First-principles data

[r2SCAN+rVV10] CaGaP (space group Pnma), (210) surface: surface energy = 0.90 J/m²
[r2SCAN+rVV10] tetragonal actinium oxychloride (AcOCl) (space group P4/nmm, No. 129): net moment = 0.00 μB per atom
[r2SCAN+U] orthorhombic NaV2O4 (space group Pmmn, No. 59): shear modulus = 43 GPa, Young's modulus = 110 GPa
[r2SCAN+rVV10] tetragonal TaCu (space group P4/nmm, No. 129): mean energy of a set of vacancies = 1.37 eV
[r2SCAN meta-GGA] orthorhombic LaZrPt (space group Pnma, No. 62): energy of formation = -0.86 eV per atom
[HSE06 hybrid DFT] rhombohedral KLuSe2 (space group R-3m, No. 166): calculated least direct gap = 3.84 eV, calculated band gap with spin-orbit coupling = 2.67 eV
[r2SCAN meta-GGA] orthorhombic K3Au5Pb(110) surface (space group Imma, No. 74): work function = 2.88 eV
[r2SCAN+rVV10] MgCdTe2 (space group P3m1): shear modulus = 13 GPa, Young's modulus = 35 GPa
[r2SCAN meta-GGA] cubic HfTaRu2 (space group Fm-3m, No. 225) (remark: the magnetic order is undecided): largest atomic moment = 0.20 μB, magnetisation = 0.06 T, size of the spin polarisation at Fermi level = 41 %, lead of parallel spins over the best other order = 0.3 meV per magnetic atom
[r2SCAN meta-GGA] cubic tin monoxide (SnO) (space group Fm-3m, No. 225), spin polarisation off: energy of formation = -0.74 eV per atom [expt.: SnO (P4/nmm): formation enthalpy -285.8 kJ/mol (298 K)]
[HSEsol] Ca7BeTi8Te8O48 (space group P312): calculated band gap with spin-orbit coupling = 4.32 eV, density = 4.67 g/cm³
[r2SCAN meta-GGA] tetragonal Zr3Si2 (space group P4/mbm, No. 127), species: O2: energy given off on taking up O2 = 10.51 eV per molecule, mass that the first step takes up as O2 = 9.7 %